Simulation summary

Compound & Symmetry & System & Method & Remark & Result \\
\hline
wurtzite AlN & P63mc & Ga on Al's site next to Si on Al's site, charge -1, Cs symmetry, local vibrational mode: the only one, mainly a stretch of N-Si & r2SCAN & - & harmonic wavenumber 996 cm-1; harmonic wavenumber (72-site cell, one k-point) 968 cm-1; harmonic wavenumber (³⁰Si in place of ²⁸Si at the defect's Si) 990 cm-1; harmonic wavenumber (¹⁵N in place of ¹⁴N at an N 1.68 Å from the defect's Si) 973 cm-1 \\
orthorhombic ScPtGa & Pnma, #62 & (010) single crystal, in-plane transport perpendicular to [100], fully diffuse surface scattering (p = 0) & r²SCAN + a Boltzmann size-effect model & not checked against measurements; its bulk resistivity comes from a calculation that missed its lab check & thin-film resistivity at 295 K (5 nm thick) 64.2 μΩ cm; thin-film resistivity at 295 K (10 nm thick) 53.2 μΩ cm; thin-film resistivity at 295 K (20 nm thick) 47.2 μΩ cm \\
bare α-quartz SiO2(0001), closed by siloxane bridges & - & reaction H2 → H* + H* (dissociative adsorption), 1.44 nm² cell & r²SCAN+rVV10 & another bond may react more easily; may be largely strain & zero-point correction to the reaction energy (from the separated reactants to the product) 0.25 eV \\
ferroelectric lithium niobate & R3c, #161 & Re dopant on a Li site (Re(Li)) & r2SCAN & - & Bader charge of the Re atom (defect charge +6) 3.13 e; Bader charge of the Re atom (defect charge +5) 2.88 e; Bader charge of the Re atom (defect charge +4) 2.60 e; Bader charge of the Re atom (defect charge +3) 2.28 e; Bader charge of the Re atom (defect charge +2) 2.03 e; Bader charge of the Re atom (defect charge 0) 1.51 e \\
interstitial H near the interface of amorphous Al2O3 on bixbyite In2O3(001) & - & 2.3 Å into the bixbyite In2O3 from interface 1, bonded to 1 O at charge +1, bonded to 2 In at charge -1 & HSE06 & one site in one model; shallow levels aren't counted & stable charge across the gap of bixbyite In2O3 1 e \\
Zr atom at the Mo/Ta coincidence interface with Mo(110) ∥ bcc Ta(110) & - & A = 0.63 nm² per solute, coincidence lattice of 9:8 surface meshes, azimuthal rotation 19.5°, Ta strained by 1.1% and 1.1% & PBEsol & not checked against measurements; an idealized interface, with no sites tried inside the Ta; an atom of the conductor has entered the other material & segregation energy from a substitutional site in bulk Mo (negative if bound) (most stable site) 0.11 eV \\
Cd-substituted SiGe (F-43m, 1.56% Cd occupancy on the Ge site, 3.7×10²⁰ cm⁻³) & - & non-SOC calculation, ordered alloy host at its undoped r2SCAN lattice constants, periodic neutral impurity array & TASK on r²SCAN geometries & not checked against measurements; its carriers are neither clearly free nor bound; the valence band edge is ill-defined & calculated mean energy of the minority-spin impurity band in the gap (above the valence band edge) 0.14 eV; calculated bottom of the minority-spin impurity band in the gap (above the valence band edge) 0.05 eV; calculated top of the minority-spin impurity band in the gap (above the valence band edge) 0.31 eV; filling of the minority-spin impurity band in the gap 21 %; share on Cd of the minority-spin impurity band in the gap 13 %; share on Cd's neighbors of the minority-spin impurity band in the gap 21 % \\
amorphous InGaZnO_x (In/Ga/Zn molar ratio 2/1/2) & - & In atom (bonded to 5 O; 3.43 Å from the defect) at an O vacancy holding one H (charge +1; as H on metal; the missing O was bonded to 2 Ga and 1 Zn; nearest metals Ga at 1.7 Å, Zn at 2.1 Å, Ga at 2.8 Å, Zn at 2.9 Å and In at 3.4 Å) & HSE06 on r²SCAN geometries & such values missed their lab check, which had only other elements; a learned potential made the glass; includes a lasting rearrangement of the glass & quadrupole coupling C_Q of ¹¹⁵In 111 MHz \\
(2×2) reconstruction of clean GaAs(111)A & - & reaction Si2H6(g) → SiH3* + SiH3* (dissociative adsorption; SiH3 goes to the Ga atom and SiH3 to the As atom) at two bonded surface atoms (bare Ga and bare As), lateral cell area of 1.66 nm² & r²SCAN+rVV10 & - & Bader charge of the reacting Ga atom at the transition state 0.78 e; Bader charge of the reacting As atom at the transition state -0.84 e \\
amorphous InGaZnO_x (In/Ga/Zn molar ratio 3/2/1) & - & In atom (with a share of the trapped electrons; neighbours O at 2.10, 2.20 and 2.21 Å; nearest metal Ga at 2.74 Å; 2.1 Å from the defect) at an O vacancy holding one H (charge -1; as H on metal; the missing O was bonded to 2 In and 2 Ga; nearest metals Ga at 1.6 Å, In at 2.1 Å, Ga at 2.2 Å, In at 2.8 Å and Zn at 3.4 Å) & r2SCAN & not checked against measurements; a learned potential made the glass; it may ionize in a larger cell; metals trap two of the electrons, and in HSE06 such forms are almost never as stable as charge +1; without the cell's charged background, about 0.2 eV higher per unit of positive charge; with the core hole its sign may differ & initial-state In 1s binding-energy shift (relative to its element's mean in the defect-free film) 0.25 eV; initial-state In 1s binding-energy shift (relative to the same atom without the defect) -0.15 eV \\
elementary step Ru(CH2CHCHCH2)(CO)3* → Ru(CO)3* + CH2CHCHCH2* on Ru(0001) at an O precoverage of 10.1 nm⁻² & - & lateral cell area: 1.59 nm² & harmonic transition-state theory on r²SCAN+rVV10//rev-vdW-DF2 & the same calculation in rev-vdW-DF2 missed its lab check on clean surfaces' barriers; the barrier may be too high, as the path starts above the reactants' lowest state; only an estimate, as no saddle converged; may be too fast, as any rise to the separated fragments isn't counted & log10 of the reaction probability per collision from the gas (300 °C, if the layer doesn't block it) 0.0 \\
hexagonal Ti2AlC & P63/mmc, #194 & vacancy-assisted La migration, substitutional on the Al site, paired with V_Al & optB86b-vdW on r²SCAN geometries & not checked against measurements & solute-vacancy binding energy (positive if they attract) 0.30 eV \\
Cu substituting for Si at the coincidence interface of tetragonal MoSi2(110) with bcc Ta(110) & - & A = 1.06 nm² per solute, coincidence lattice of 3:7 surface meshes, azimuthal rotation 24.7°, Ta strained by 1.4% and -3.1% & r2SCAN & this method missed its lab check; an idealized interface, with no sites tried inside the Ta; the conductor would break within itself first & Rice-Wang change in the work of separation per solute atom (negative if embrittling) (solute on the MoSi2 fracture surface) -0.69 eV; change in the work of separation per area (solute on the MoSi2 fracture surface) -0.10 J/m² \\
gaseous Li(Me-amd) & - & name: (N,N'-dimethylacetamidinato)lithium & G0W0@ωB97X-D3(BJ)//ωB97X-D3(BJ) & not checked against measurements & binding energy of occupied level 8 (counted from the highest, with levels of like energy grouped) 14.0 eV; binding energy of occupied level 9 (counted from the highest, with levels of like energy grouped) 14.9 eV; binding energy of occupied level 10 (counted from the highest, with levels of like energy grouped) 15.2 eV; binding energy of occupied level 11 (counted from the highest, with levels of like energy grouped) 15.6 eV; binding energy of occupied level 12 (counted from the highest, with levels of like energy grouped) 16.4 eV; binding energy of occupied level 13 (counted from the highest, with levels of like energy grouped) 20.5 eV \\
addition reaction VOCl3 + HI → V(OH)Cl3I in the gas phase & - & - & ωB97X-D3(BJ) & - & reaction entropy at 298 K and 1 bar -141.0 J/(mol K); zero-point contribution to the reaction enthalpy 14.2 kJ/mol \\
Al(111) (clean surface) & - & O atom (in CO; bonded to C; O-C 1.14 Å) of the adsorbed product of the step Co(C5H5)(CO)* → Co(C5H5)* + CO* (earlier: CoCp(CO)2 dissociates at its bond to CO), coverage 0.91 × 10¹⁴ cm⁻² & RPBE ΔSCF on r²SCAN+rVV10 geometries & its lab check passed, but had no case like this; the product may have lower forms & core-level O 1s binding energy (from the Fermi level, calibrated to one measured line) 532.59 eV \\
hexagonal TaN (tantalum nitride) & P-62m, #189 & added Si atom, occupying a N site after displacing its N atom & r2SCAN & - & Bader charge of Si 0.03 e; magnetic moment of Si 0 μB; relaxation volume 17.8 Å³; shortest Si-N distance 1.97 Å; shortest Si-Ta distance 2.27 Å \\
single Ga impurity atom in densified SiO2 glass & - & averaged over cells with only the lowest-energy site of each counted & r²SCAN+rVV10 on r²SCAN geometries & not checked against measurements; the glass is a bond-switching model & transition level above valence band (+3/+1) 0.89 eV; transition level above valence band (+1/0) 4.65 eV \\
bare monoclinic HfO2(-111) & - & C atom (bonded to 3 H and Al; C-Al 1.96 Å) of intact adsorbed AlMe3, coverage 0.76 per nm² & PBEsol ΔSCF on r²SCAN+rVV10 geometries & its lab check passed, but had no case like this & core-level C 1s binding energy (from the vacuum level of the adsorbate-free surface, calibrated to one measured line) 288.11 eV \\
cubic HfN (hafnium nitride) & Fm-3m, #225 & P trapped at a vacancy of Hf, P coordinated by 1 N, vacancy formation energy included, P referenced to P2 gas and removed Hf to elemental Hf & r²SCAN+rVV10 on rescaled r²SCAN geometries & not checked against measurements & solution energy (without zero-point energy) 4.14 eV; solution energy (with zero-point energy from r2SCAN) 4.18 eV \\
CH2C(O)CHC adsorbed on Al-terminated Ni2Al3(10-11) & - & - & RPBE//rev-vdW-DF2 & the same calculation in rev-vdW-DF2 missed its lab check & formation energy (against CH4(g), H2O(g) and H2(g)) 4.11 eV \\
wurtzite InN & P63mc & Ir on In's site, with the pure elements as reservoirs & r²SCAN with HSE06 band edges & an unsure finite-size correction; not checked against measurements & formation energy with Fermi level in mid gap 1.64 eV; most stable charge with Fermi level in mid gap 2 e \\
(2×2) reconstruction of clean InP(111)A & - & reaction AsH3(g) → AsH2* + H* (dissociative adsorption; AsH2 goes to the In atom and H to the P atom) at two bonded surface atoms (bare In and bare P), lateral cell area of 1.80 nm² & rev-vdW-DF2//r²SCAN+rVV10 & not checked against measurements & adsorption energy before reaction (negative if bound) -0.30 eV; reaction energy (from the separated reactants to the product) -0.70 eV \\
rearranged fluorinated hex-La2O3(0001) carrying F and 0.8 adsorbed HF per nm² & - & A = 1.20 nm² per surface cell & r²SCAN+rVV10 & a rebuilt layer, which a real surface needn't reach & mean Bader charge before the modification (surface La bonded to 1 F of the added atoms) 2.21 e; mean Bader charge after the modification (surface La bonded to 1 F of the added atoms) 2.23 e; mean length of the intact back bonds to F, O before the modification (surface La bonded to 1 F of the added atoms) 2.450 Å; mean length of the intact back bonds to F, O after the modification (surface La bonded to 1 F of the added atoms) 2.452 Å \\